With r2SCAN+rVV10, we obtain for a Va<sub>O</sub> (q = 0) center (site 2 of 5) in H<sub>4</sub>MnPO<sub>5</sub>F (#2) (24-atom cell, from the pure elements) a formation energy E<sub>f</sub> of 4.74 eV.
With PET-OMAD-S (machine-learned potential), we obtain for a Pd<sub>Zn</sub> (q = 0) center in WPd<sub>6</sub>Zn (#123) (32-atom cell, from the pure elements) a formation energy E<sub>f</sub> of 1.35 eV.
Calculations on a Va<sub>O</sub> (q = 0) center (site 1 of 4) in RbLiCd<sub>3</sub>O<sub>4</sub> (#8) (27-atom cell, from the pure elements) with r2SCAN+rVV10 yield a formation energy E<sub>f</sub> of 3.26 eV.
With r2SCAN+D3(BJ), we obtain for a Va<sub>Zn</sub> (q = 0) center (8-fold site) in Pd<sub>4</sub>Zn<sub>2</sub>SnGe (#123) (32-atom cell, from the pure elements) (remark: doubtful: it includes the strain energy of another functional's geometry) a formation energy E<sub>f</sub> of 0.85 eV.
With PET-OMAD-S (machine-learned potential), we obtain for a Va<sub>Ge</sub> (q = 0) center (site 2 of 2) in GeSi<sub>3</sub> (#156) (32-atom cell, Ge-rich) a formation energy E<sub>f</sub> of 3.26 eV.
With DFT (r2SCAN), we obtain for a Va<sub>Mo</sub> (q = 0) center in Ta<sub>3</sub>MoC<sub>2</sub> (#156) (24-atom cell, from the pure elements) a formation energy E<sub>f</sub> of 3.98 eV.
Calculations on a neutral Ni-on-P antisite in HfNiP (Pnma) (24-atom cell, from the pure elements) with DFT (r2SCAN) yield a formation energy E<sub>f</sub> of 1.85 eV.
With DFT (PBEsol), we obtain for a Va<sub>Al</sub> (q = 0) center in TiMn<sub>2</sub>Al (#123) (32-atom cell, from the pure elements) a formation energy E<sub>f</sub> of 3.97 eV.
With hybrid DFT (HSE06), we obtain for a W<sub>Si</sub> (q = 0) center (site 1 of 2) in W<sub>2</sub>TiSi<sub>2</sub>C<sub>5</sub> (#160) (40-atom cell, from the pure elements) (remark: doubtful: it includes the strain energy of another functional's geometry) a formation energy E<sub>f</sub> of 1.60 eV.
Calculations on a Va<sub>Pd</sub> (q = 0) center in ScHfPtPd (#216) (32-atom cell, from the pure elements) with r2SCAN+SOC (remark: doubtful: it includes the strain energy of another functional's geometry) yield a formation energy E<sub>f</sub> of 1.72 eV.
Calculations on a Va<sub>Te</sub> (q = 0) center (4-fold site) in Sc<sub>4</sub>AsTe<sub>4</sub> (#12) (27-atom cell, from the pure elements) with PET-MAD-S 1.6 (machine-learned potential) yield a formation energy E<sub>f</sub> of 3.45 eV.
Calculations on a neutral Ar interstitial in MnNiSe2 (P-3m1) (36-atom cell, from the pure elements) with r2SCAN+rVV10 (remark: doubtful: it includes the strain energy of another functional's geometry) yield a formation energy E<sub>f</sub> of 1.11 eV.
Calculations on a Va<sub>In</sub> (q = 0) center (next to 1 P and 3 Sb) in InGaPSb (#8) (36-atom cell, from the pure elements) with PET-OMat-S+D3(BJ) (machine-learned potential) yield a formation energy E<sub>f</sub> of 1.52 eV.
Calculations on a Va<sub>N</sub> (q = 0) center (site 1 of 4) in GaAl<sub>2</sub>N<sub>2</sub>As (#156) (48-atom cell, from the pure elements) with DFT (PBEsol) yield a formation energy E<sub>f</sub> of 2.20 eV.
With DFT (LDA), we obtain for a neutral O vacancy (next to 1 Os) in Ca2OsInO6 (P21/c) (40-atom cell, from the pure elements) (remark: not the ground state; doubtful: it includes the strain energy of another functional's geometry) a formation energy E<sub>f</sub> of 4.97 eV.
With PET-OMat-S (machine-learned potential), we obtain for a Sn<sub>V</sub> (q = 0) center in V<sub>2</sub>FeNiSn<sub>2</sub> (#122) (24-atom cell, from the pure elements) a formation energy E<sub>f</sub> of 0.67 eV.
Calculations on a Ca<sub>Pd</sub> (q = 0) center in CaPd<sub>4</sub>Au<sub>8</sub> (#12) (26-atom cell, from the pure elements) with DFT (PBEsol) yield a formation energy E<sub>f</sub> of -0.70 eV.
Calculations on a Va<sub>P</sub> (q = 0) center (site 1 of 2) in Al<sub>4</sub>NP<sub>3</sub> (#38) (32-atom cell, from the pure elements) with mBEEF (remark: doubtful: it includes the strain energy of another functional's geometry) yield a formation energy E<sub>f</sub> of 3.33 eV.
With hybrid DFT (HSE06), we obtain for a Va<sub>Mo</sub> (q = 0) center in Zr<sub>3</sub>MoRh<sub>2</sub> (#123) (24-atom cell, from the pure elements) (remark: doubtful: it includes the strain energy of another functional's geometry) a formation energy E<sub>f</sub> of 1.63 eV.
With DFT (PBEsol), we obtain for a H<sub>i</sub> (q = 0) center in TaMn<sub>2</sub>Ga (#225) (32-atom cell, from the pure elements) a formation energy E<sub>f</sub> of 0.36 eV.
Calculations on a neutral As vacancy (next to 3 Ga and 1 In) in InGa3As3Sb (Pm) (32-atom cell, from the pure elements) with MS1 (remark: doubtful: it includes the strain energy of another functional's geometry) yield a formation energy E<sub>f</sub> of 2.83 eV.
With hybrid DFT (HSE06), we obtain for a Va<sub>Sn</sub> (q = 0) center (site 1 of 6) in Sn<sub>3</sub>Ge<sub>2</sub> (#8) (30-atom cell, Ge-rich) (remark: doubtful: it includes the strain energy of another functional's geometry) a formation energy E<sub>f</sub> of 2.16 eV.
Calculations on a neutral Al vacancy (next to 6 Al, 2 Cu and 2 Ir) in TiIrCuAl6 (P4mm) (36-atom cell, from the pure elements) with PET-OMAD-S (machine-learned potential) yield a formation energy E<sub>f</sub> of 1.28 eV.
With DFT (PBEsol), we obtain for a Zr<sub>Zn</sub> (q = 0) center in ZrCo<sub>2</sub>Zn (#123) (32-atom cell, from the pure elements) a formation energy E<sub>f</sub> of 0.46 eV.
With r2SCAN+D4, we obtain for a Va<sub>C</sub> (q = 0) center in a sheet of CBiO<sub>3</sub> (40-atom cell, from the pure elements) a formation energy E<sub>f</sub> of 8.46 eV.
Calculations on a Va<sub>Se</sub> (q = 0) center in MgCdSeTe (#9) (32-atom cell, from the pure elements) with hybrid DFT (HSE06) yield a formation energy E<sub>f</sub> of 3.57 eV.
With hybrid DFT (HSE06), we obtain for a Se<sub>Si</sub> (q = 0) center in a sheet of SiSbSe<sub>3</sub> (30-atom cell, from the pure elements) (remark: doubtful: it includes the strain energy of another functional's geometry) a formation energy E<sub>f</sub> of 2.11 eV.
Calculations on a Va<sub>Al</sub> (q = 0) center (site 2 of 5) in GaAl<sub>5</sub>P<sub>2</sub>As<sub>4</sub> (#156) (48-atom cell, from the pure elements) with PET-OMat-S (machine-learned potential) yield a formation energy E<sub>f</sub> of 3.67 eV.
With vdW-DF-cx, we obtain for a Va<sub>Fe</sub> (q = 0) center in ZrTi<sub>3</sub>Fe<sub>4</sub> (#123) (32-atom cell, from the pure elements) (remark: doubtful: it includes the strain energy of another functional's geometry) a formation energy E<sub>f</sub> of 1.65 eV.
With hybrid DFT (HSE06), we obtain for an In<sub>Al</sub> (q = 0) center (site 1 of 2) in In<sub>3</sub>Al<sub>2</sub>Sb<sub>5</sub> (#8) (30-atom cell, from the pure elements) (remark: doubtful: it includes the strain energy of another functional's geometry) a formation energy E<sub>f</sub> of 0.02 eV.
With DFT (r2SCAN), we obtain for a Va<sub>Mo</sub> (q = 0) center (site 5 of 5) in TaWMo<sub>5</sub> (#107) (35-atom cell, from the pure elements) a formation energy E<sub>f</sub> of 3.75 eV.
Calculations on a Pd<sub>Cu</sub> (q = 0) center (site 3 of 7) in Pd<sub>3</sub>Cu<sub>13</sub> (#38) (32-atom cell, Pd-rich) with DFT (r2SCAN) yield a formation energy E<sub>f</sub> of -0.15 eV.